First-principles data

crystal & system & theory & remark & DOS(E$_F$) of cation plane 1 [per eV per cation] & DOS(E$_F$) of cation plane 2 [per eV per cation] & DOS(E$_F$) of cation plane 3 [per eV per cation] & DOS(E$_F$) of cation plane 4 [per eV per cation] & DOS(E$_F$) of cation plane 5 [per eV per cation] & DOS(E$_F$) of cation plane 6 [per eV per cation] \\
\hline
wurtzite Al$_{0.75}$Sc$_{0.25}$N(0001) capacitor with short-circuited Mo(110) electrodes & 8 cation planes thick, ordered alloy with zigzag chains of the rarer cation, bcc Mo strained to fit the film, abrupt single-domain model, planes counted from the interface that the polarization points away from & r2SCAN+rVV10 & not checked against measurements; the electrode is strained by up to 6.3% & 0.028 & 0.0019 & 0.00027 & 4.9e-05 & 0.00013 & 0.00087 \\
a shorted capacitor of wurtzite AlN (0001) between VO2-ended SrVO3(001) electrodes & 8 cation planes thick, cubic perovskite SrVO3 strained to fit the film, abrupt single-domain model, planes counted from the interface that the polarization points away from & r2SCAN+rVV10 & not checked against measurements; an electrode reconstructed & 0.0033 & 0.00011 & 1.1e-05 & 2.1e-06 & 5.7e-06 & 9e-05 \\
Pca2_1 Hf$_{0.5}$Zr$_{0.5}$O$_2$(111) ferroelectric capacitor with V-terminated VN(111) electrodes under short-circuit boundary conditions & 6 cation planes thick, ordered alloy, rock-salt VN strained to fit the film, abrupt single-domain model, polarization counted from cubic fluorite, planes counted from the interface that the polarization points away from & r2SCAN+rVV10 & not checked against measurements; the electrode is strained by up to 6.9%; an electrode reconstructed & 0.080 & 0.0045 & 0.00033 & 0.00051 & 0.0070 & 0.099 \\
hexagonal wurtzite Al$_{0.67}$Sc$_{0.33}$N(0001) slab between the Ta-terminated (111) surfaces of two TaN electrodes shorted together & monodomain layer 8 cation planes thick, lower-fraction cation ordered into zigzag chains, abrupt junctions, B1-phase TaN strained to be commensurate with the layer, plane index rising toward the interface P points to & r2SCAN+rVV10 & not checked against measurements; the electrode is strained by up to 5.4% & 0.032 & 0.0035 & 0.00042 & 7.5e-05 & 0.00020 & 0.0013 \\